{"compound": "ordered PbS₀.₄Se₀.₂Te₀.₄", "space_group": "I4mm, #107", "method": "optB88-vdW", "CBM effective mass [m_0]": 0.95}
{"compound": "B₃N₂P", "space_group": "Cm, #8", "system": "+2.4% uniaxial strain along [010]", "method": "DFT (LDA)", "CBM effective mass [m_0]": 0.47}
{"compound": "O₈Pb₆Si", "space_group": "P6₃mc, #186", "method": "DFT (PBE)", "CBM effective mass [m_0]": 0.38}
{"compound": "ScPb2SbO6", "space_group": "Imm2", "method": "AM05", "CBM effective mass [m_0]": 0.37}